Calculated properties

We ran G0W0@ωB97X-D3(BJ)//ωB97X-D3(BJ) on gaseous SiCl4(NHMe2) (name: tetrachloro(dimethylamine)silicon) and found that its IE of occupied level 1, numbered from the top with degenerate levels merged is 10.6 eV, its IE of occupied level 2, numbered from the top with degenerate levels merged is 11.3 eV, its IE of occupied level 3, numbered from the top with degenerate levels merged is 11.5 eV, its IE of occupied level 4, numbered from the top with degenerate levels merged is 11.6 eV, its IE of occupied level 5, numbered from the top with degenerate levels merged is 12.4 eV and its IE of occupied level 6, numbered from the top with degenerate levels merged is 13.9 eV.
When gaseous In(NCO) (name: (isocyanato)indium) is calculated with G0W0@ωB97X-D3(BJ)//ωB97X-D3(BJ), the IE of occupied level 1, numbered from the top with degenerate levels merged is 9.7 eV.
When gaseous Ti(NMe2)3(OSiH3) (name: tris(dimethylamido)(siloxo)titanium) is calculated with G0W0@ωB97X-D3(BJ)//ωB97X-D3(BJ) (remark: not checked against measurements), the IE of occupied level 1, numbered from the top with degenerate levels merged is 8.2 eV, the IE of occupied level 2, numbered from the top with degenerate levels merged is 8.4 eV, the IE of occupied level 3, numbered from the top with degenerate levels merged is 10.7 eV, the IE of occupied level 4, numbered from the top with degenerate levels merged is 11.1 eV, the IE of occupied level 5, numbered from the top with degenerate levels merged is 11.3 eV and the IE of occupied level 6, numbered from the top with degenerate levels merged is 12.9 eV.
We ran G0W0@ωB97X-D3(BJ)//ωB97X-D3(BJ) on gaseous Hf(OtBu)2 (name: bis(tert-butoxo)hafnium) (remark: not checked against measurements) and found that its IE of occupied level 1, numbered from the top with degenerate levels merged is 6.3 eV, its IE of occupied level 2, numbered from the top with degenerate levels merged is 10.4 eV, its IE of occupied level 3, numbered from the top with degenerate levels merged is 10.7 eV, its IE of occupied level 4, numbered from the top with degenerate levels merged is 12.6 eV, its IE of occupied level 5, numbered from the top with degenerate levels merged is 13.1 eV and its IE of occupied level 6, numbered from the top with degenerate levels merged is 13.2 eV.
When gaseous SH(OEt) (name: ethoxohydridosulfur) is calculated with G0W0@ωB97X-D3(BJ)//ωB97X-D3(BJ), the IE of occupied level 1, numbered from the top with degenerate levels merged is 9.5 eV, the IE of occupied level 2, numbered from the top with degenerate levels merged is 10.9 eV, the IE of occupied level 3, numbered from the top with degenerate levels merged is 12.5 eV, the IE of occupied level 4, numbered from the top with degenerate levels merged is 13.2 eV, the IE of occupied level 5, numbered from the top with degenerate levels merged is 14.0 eV and the IE of occupied level 6, numbered from the top with degenerate levels merged is 14.6 eV.
We ran G0W0@ωB97X-D3(BJ)//ωB97X-D3(BJ) on gaseous WBr (name: tungsten monobromide) (remark: not checked against measurements) and found that its IE of occupied level 1, numbered from the top with degenerate levels merged is 8.1 eV, its IE of occupied level 2, numbered from the top with degenerate levels merged is 8.6 eV, its IE of occupied level 3, numbered from the top with degenerate levels merged is 8.9 eV, its IE of occupied level 4, numbered from the top with degenerate levels merged is 10.4 eV, its IE of occupied level 5, numbered from the top with degenerate levels merged is 11.0 eV and its IE of occupied level 6, numbered from the top with degenerate levels merged is 11.6 eV.
We ran G0W0@ωB97X-D3(BJ)//ωB97X-D3(BJ) on gaseous CHClBr2 (name: dibromochloromethane) and found that its IE of occupied level 1, numbered from the top with degenerate levels merged is 10.6 eV, its IE of occupied level 2, numbered from the top with degenerate levels merged is 11.1 eV, its IE of occupied level 3, numbered from the top with degenerate levels merged is 11.4 eV, its IE of occupied level 4, numbered from the top with degenerate levels merged is 12.3 eV, its IE of occupied level 5, numbered from the top with degenerate levels merged is 15.2 eV and its IE of occupied level 6, numbered from the top with degenerate levels merged is 15.4 eV.
When gaseous Ti(NHMe)(NMe2)3 (name: tris(dimethylamido)(methylamido)titanium) is calculated with G0W0@ωB97X-D3(BJ)//ωB97X-D3(BJ) (remark: not checked against measurements), the IE of occupied level 1, numbered from the top with degenerate levels merged is 7.9 eV, the IE of occupied level 2, numbered from the top with degenerate levels merged is 8.2 eV, the IE of occupied level 3, numbered from the top with degenerate levels merged is 8.7 eV, the IE of occupied level 4, numbered from the top with degenerate levels merged is 10.8 eV, the IE of occupied level 5, numbered from the top with degenerate levels merged is 10.9 eV and the IE of occupied level 6, numbered from the top with degenerate levels merged is 11.2 eV.
We ran G0W0@ωB97X-D3(BJ)//ωB97X-D3(BJ) on gaseous BMe(NMe2) (name: (dimethylamido)(methyl)boron) (remark: not checked against measurements) and found that its IE of occupied level 1, numbered from the top with degenerate levels merged is 7.2 eV, its IE of occupied level 2, numbered from the top with degenerate levels merged is 9.7 eV, its IE of occupied level 3, numbered from the top with degenerate levels merged is 12.3 eV, its IE of occupied level 4, numbered from the top with degenerate levels merged is 12.6 eV, its IE of occupied level 5, numbered from the top with degenerate levels merged is 13.4 eV and its IE of occupied level 6, numbered from the top with degenerate levels merged is 13.8 eV.
When gaseous C2HF5 (name: pentafluoroethane) is calculated with G0W0@ωB97X-D3(BJ)//ωB97X-D3(BJ), the IE of occupied level 1, numbered from the top with degenerate levels merged is 13.8 eV, the IE of occupied level 2, numbered from the top with degenerate levels merged is 15.8 eV, the IE of occupied level 3, numbered from the top with degenerate levels merged is 15.9 eV, the IE of occupied level 4, numbered from the top with degenerate levels merged is 16.5 eV, the IE of occupied level 5, numbered from the top with degenerate levels merged is 16.9 eV and the IE of occupied level 6, numbered from the top with degenerate levels merged is 17.6 eV.
When gaseous NbCl5(SMe2) (name: pentachloro(dimethyl sulfide)niobium) is calculated with G0W0@ωB97X-D3(BJ)//ωB97X-D3(BJ) (remark: not checked against measurements), the IE of occupied level 1, numbered from the top with degenerate levels merged is 10.2 eV, the IE of occupied level 2, numbered from the top with degenerate levels merged is 10.6 eV, the IE of occupied level 3, numbered from the top with degenerate levels merged is 11.2 eV, the IE of occupied level 4, numbered from the top with degenerate levels merged is 11.7 eV, the IE of occupied level 5, numbered from the top with degenerate levels merged is 12.5 eV and the IE of occupied level 6, numbered from the top with degenerate levels merged is 13.0 eV.
We ran G0W0@ωB97X-D3(BJ)//ωB97X-D3(BJ) on gaseous HfCl3(OMe) (name: trichloro(methoxo)hafnium) (remark: not checked against measurements) and found that its IE of occupied level 1, numbered from the top with degenerate levels merged is 11.6 eV, its IE of occupied level 2, numbered from the top with degenerate levels merged is 11.7 eV, its IE of occupied level 3, numbered from the top with degenerate levels merged is 12.3 eV, its IE of occupied level 4, numbered from the top with degenerate levels merged is 12.4 eV, its IE of occupied level 5, numbered from the top with degenerate levels merged is 12.7 eV and its IE of occupied level 6, numbered from the top with degenerate levels merged is 13.1 eV.
When gaseous Fe(dmbd)(CO)2 (name: dicarbonyl(2,3-dimethylbutadiene)iron) is calculated with G0W0@ωB97X-D3(BJ)//ωB97X-D3(BJ) (remark: not checked against measurements; a ground state's spin is unsure), the IE of occupied level 1, numbered from the top with degenerate levels merged is 7.3 eV, the IE of occupied level 2, numbered from the top with degenerate levels merged is 7.4 eV, the IE of occupied level 3, numbered from the top with degenerate levels merged is 7.6 eV, the IE of occupied level 4, numbered from the top with degenerate levels merged is 8.1 eV, the IE of occupied level 5, numbered from the top with degenerate levels merged is 8.6 eV and the IE of occupied level 6, numbered from the top with degenerate levels merged is 8.8 eV.
When gaseous Mg(OAc) (name: (acetato)magnesium) is calculated with G0W0@ωB97X-D3(BJ)//ωB97X-D3(BJ) (remark: not checked against measurements), the IE of occupied level 1, numbered from the top with degenerate levels merged is 7.1 eV, the IE of occupied level 2, numbered from the top with degenerate levels merged is 11.2 eV, the IE of occupied level 3, numbered from the top with degenerate levels merged is 12.0 eV, the IE of occupied level 4, numbered from the top with degenerate levels merged is 14.0 eV, the IE of occupied level 5, numbered from the top with degenerate levels merged is 14.6 eV and the IE of occupied level 6, numbered from the top with degenerate levels merged is 16.1 eV.
When gaseous Ti(NH2)2(NMe2)2 (name: diamidobis(dimethylamido)titanium) is calculated with G0W0@ωB97X-D3(BJ)//ωB97X-D3(BJ) (remark: not checked against measurements), the IE of occupied level 1, numbered from the top with degenerate levels merged is 8.1 eV, the IE of occupied level 2, numbered from the top with degenerate levels merged is 8.3 eV, the IE of occupied level 3, numbered from the top with degenerate levels merged is 8.8 eV, the IE of occupied level 4, numbered from the top with degenerate levels merged is 9.4 eV, the IE of occupied level 5, numbered from the top with degenerate levels merged is 11.1 eV and the IE of occupied level 6, numbered from the top with degenerate levels merged is 12.1 eV.
We ran G0W0@ωB97X-D3(BJ)//ωB97X-D3(BJ) on gaseous W(tBu)Cl5 (name: (tert-butyl)pentachlorotungsten) (remark: not checked against measurements) and found that its IE of occupied level 1, numbered from the top with degenerate levels merged is 9.6 eV, its IE of occupied level 2, numbered from the top with degenerate levels merged is 10.4 eV, its IE of occupied level 3, numbered from the top with degenerate levels merged is 10.7 eV, its IE of occupied level 4, numbered from the top with degenerate levels merged is 11.2 eV, its IE of occupied level 5, numbered from the top with degenerate levels merged is 11.4 eV and its IE of occupied level 6, numbered from the top with degenerate levels merged is 12.0 eV.
We ran G0W0@ωB97X-D3(BJ)//ωB97X-D3(BJ) on gaseous BMeBr2 (name: dibromo(methyl)borane) and found that its IE of occupied level 1, numbered from the top with degenerate levels merged is 10.6 eV, its IE of occupied level 2, numbered from the top with degenerate levels merged is 11.0 eV, its IE of occupied level 3, numbered from the top with degenerate levels merged is 11.0 eV, its IE of occupied level 4, numbered from the top with degenerate levels merged is 12.0 eV, its IE of occupied level 5, numbered from the top with degenerate levels merged is 12.9 eV and its IE of occupied level 6, numbered from the top with degenerate levels merged is 13.7 eV.
We ran G0W0@ωB97X-D3(BJ)//ωB97X-D3(BJ) on gaseous SnFI3 (name: fluorotriiodotin) and found that its IE of occupied level 1, numbered from the top with degenerate levels merged is 10.3 eV.
We ran G0W0@ωB97X-D3(BJ)//ωB97X-D3(BJ) on gaseous VH2 (name: vanadium dihydride) (remark: not checked against measurements) and found that its IE of occupied level 1, numbered from the top with degenerate levels merged is 8.6 eV, its IE of occupied level 2, numbered from the top with degenerate levels merged is 9.2 eV, its IE of occupied level 3, numbered from the top with degenerate levels merged is 9.4 eV, its IE of occupied level 4, numbered from the top with degenerate levels merged is 9.6 eV, its IE of occupied level 5, numbered from the top with degenerate levels merged is 10.5 eV and its IE of occupied level 6, numbered from the top with degenerate levels merged is 10.8 eV.
We ran G0W0@ωB97X-D3(BJ)//ωB97X-D3(BJ) on gaseous Ir(EtCp)(C2H4) (name: (ethylcyclopentadienyl)(ethylene)iridium) (remark: not checked against measurements) and found that its IE of occupied level 1, numbered from the top with degenerate levels merged is 7.0 eV, its IE of occupied level 2, numbered from the top with degenerate levels merged is 7.6 eV, its IE of occupied level 3, numbered from the top with degenerate levels merged is 8.2 eV, its IE of occupied level 4, numbered from the top with degenerate levels merged is 9.6 eV, its IE of occupied level 5, numbered from the top with degenerate levels merged is 10.4 eV and its IE of occupied level 6, numbered from the top with degenerate levels merged is 12.1 eV.
When gaseous LaBr (name: lanthanum monobromide) is calculated with G0W0@ωB97X-D3(BJ)//ωB97X-D3(BJ) (remark: not checked against measurements; a ground state's spin is unsure; spin-contaminated), the IE of occupied level 1, numbered from the top with degenerate levels merged is 5.8 eV, the IE of occupied level 2, numbered from the top with degenerate levels merged is 10.4 eV, the IE of occupied level 3, numbered from the top with degenerate levels merged is 10.8 eV, the IE of occupied level 4, numbered from the top with degenerate levels merged is 22.5 eV, the IE of occupied level 5, numbered from the top with degenerate levels merged is 26.4 eV and the IE of occupied level 6, numbered from the top with degenerate levels merged is 26.8 eV.
When gaseous CuCl2 (name: copper dichloride) is calculated with G0W0@ωB97X-D3(BJ)//ωB97X-D3(BJ) (remark: not checked against measurements), the IE of occupied level 1, numbered from the top with degenerate levels merged is 11.4 eV, the IE of occupied level 2, numbered from the top with degenerate levels merged is 11.5 eV, the IE of occupied level 3, numbered from the top with degenerate levels merged is 11.6 eV, the IE of occupied level 4, numbered from the top with degenerate levels merged is 11.9 eV, the IE of occupied level 5, numbered from the top with degenerate levels merged is 12.3 eV and the IE of occupied level 6, numbered from the top with degenerate levels merged is 12.4 eV.
We ran G0W0@ωB97X-D3(BJ)//ωB97X-D3(BJ) on gaseous GaH2(AsH3) (name: (arsine)dihydridogallium) (remark: not checked against measurements) and found that its IE of occupied level 1, numbered from the top with degenerate levels merged is 6.8 eV, its IE of occupied level 2, numbered from the top with degenerate levels merged is 10.3 eV, its IE of occupied level 3, numbered from the top with degenerate levels merged is 10.7 eV, its IE of occupied level 4, numbered from the top with degenerate levels merged is 10.8 eV, its IE of occupied level 5, numbered from the top with degenerate levels merged is 11.1 eV and its IE of occupied level 6, numbered from the top with degenerate levels merged is 14.2 eV.
We ran G0W0@ωB97X-D3(BJ)//ωB97X-D3(BJ) on gaseous GeH2I (name: iodogermyl radical) (remark: not checked against measurements) and found that its IE of occupied level 1, numbered from the top with degenerate levels merged is 8.6 eV, its IE of occupied level 2, numbered from the top with degenerate levels merged is 10.0 eV, its IE of occupied level 3, numbered from the top with degenerate levels merged is 10.6 eV, its IE of occupied level 4, numbered from the top with degenerate levels merged is 11.6 eV, its IE of occupied level 5, numbered from the top with degenerate levels merged is 12.0 eV and its IE of occupied level 6, numbered from the top with degenerate levels merged is 12.8 eV.
When gaseous CH2FI (name: fluoroiodomethane) is calculated with G0W0@ωB97X-D3(BJ)//ωB97X-D3(BJ), the IE of occupied level 1, numbered from the top with degenerate levels merged is 10.1 eV, the IE of occupied level 2, numbered from the top with degenerate levels merged is 12.2 eV, the IE of occupied level 3, numbered from the top with degenerate levels merged is 14.1 eV, the IE of occupied level 4, numbered from the top with degenerate levels merged is 16.5 eV, the IE of occupied level 5, numbered from the top with degenerate levels merged is 18.0 eV and the IE of occupied level 6, numbered from the top with degenerate levels merged is 18.0 eV.
We ran G0W0@ωB97X-D3(BJ)//ωB97X-D3(BJ) on gaseous GaMe(OMe)2 (name: dimethoxo(methyl)gallium) and found that its IE of occupied level 1, numbered from the top with degenerate levels merged is 10.1 eV.
When gaseous PdI2 (name: palladium diiodide) is calculated with G0W0@ωB97X-D3(BJ)//ωB97X-D3(BJ) (remark: not checked against measurements), the IE of occupied level 1, numbered from the top with degenerate levels merged is 8.9 eV, the IE of occupied level 2, numbered from the top with degenerate levels merged is 9.1 eV, the IE of occupied level 3, numbered from the top with degenerate levels merged is 9.5 eV, the IE of occupied level 4, numbered from the top with degenerate levels merged is 9.8 eV, the IE of occupied level 5, numbered from the top with degenerate levels merged is 11.0 eV and the IE of occupied level 6, numbered from the top with degenerate levels merged is 11.4 eV.
We ran G0W0@ωB97X-D3(BJ)//ωB97X-D3(BJ) on gaseous n-C3F7I (name: heptafluoro-1-iodopropane) and found that its IE of occupied level 1, numbered from the top with degenerate levels merged is 10.7 eV, its IE of occupied level 2, numbered from the top with degenerate levels merged is 12.6 eV, its IE of occupied level 3, numbered from the top with degenerate levels merged is 14.5 eV, its IE of occupied level 4, numbered from the top with degenerate levels merged is 15.6 eV, its IE of occupied level 5, numbered from the top with degenerate levels merged is 16.0 eV and its IE of occupied level 6, numbered from the top with degenerate levels merged is 16.5 eV.
When gaseous FeF(CO)4 (name: tetracarbonylfluoroiron) is calculated with G0W0@ωB97X-D3(BJ)//ωB97X-D3(BJ) (remark: not checked against measurements), the IE of occupied level 1, numbered from the top with degenerate levels merged is 8.3 eV, the IE of occupied level 2, numbered from the top with degenerate levels merged is 8.7 eV, the IE of occupied level 3, numbered from the top with degenerate levels merged is 9.1 eV, the IE of occupied level 4, numbered from the top with degenerate levels merged is 9.4 eV, the IE of occupied level 5, numbered from the top with degenerate levels merged is 9.6 eV and the IE of occupied level 6, numbered from the top with degenerate levels merged is 9.9 eV.
We ran G0W0@ωB97X-D3(BJ)//ωB97X-D3(BJ) on gaseous Rh(PF3)2 (name: bis(trifluorophosphine)rhodium) (remark: not checked against measurements) and found that its IE of occupied level 1, numbered from the top with degenerate levels merged is 8.0 eV, its IE of occupied level 2, numbered from the top with degenerate levels merged is 8.3 eV, its IE of occupied level 3, numbered from the top with degenerate levels merged is 8.6 eV, its IE of occupied level 4, numbered from the top with degenerate levels merged is 9.2 eV, its IE of occupied level 5, numbered from the top with degenerate levels merged is 9.6 eV and its IE of occupied level 6, numbered from the top with degenerate levels merged is 10.3 eV.
When gaseous BCl3(OMe2) (name: trichloro(dimethyl ether)boron) is calculated with G0W0@ωB97X-D3(BJ)//ωB97X-D3(BJ), the IE of occupied level 1, numbered from the top with degenerate levels merged is 10.6 eV, the IE of occupied level 2, numbered from the top with degenerate levels merged is 11.0 eV, the IE of occupied level 3, numbered from the top with degenerate levels merged is 11.7 eV, the IE of occupied level 4, numbered from the top with degenerate levels merged is 11.9 eV, the IE of occupied level 5, numbered from the top with degenerate levels merged is 12.8 eV and the IE of occupied level 6, numbered from the top with degenerate levels merged is 14.0 eV.
When gaseous GaH(OiPr) (name: hydrido(isopropoxo)gallium) is calculated with G0W0@ωB97X-D3(BJ)//ωB97X-D3(BJ) (remark: not checked against measurements), the IE of occupied level 1, numbered from the top with degenerate levels merged is 7.9 eV, the IE of occupied level 2, numbered from the top with degenerate levels merged is 10.2 eV, the IE of occupied level 3, numbered from the top with degenerate levels merged is 10.4 eV, the IE of occupied level 4, numbered from the top with degenerate levels merged is 11.0 eV, the IE of occupied level 5, numbered from the top with degenerate levels merged is 12.1 eV and the IE of occupied level 6, numbered from the top with degenerate levels merged is 12.7 eV.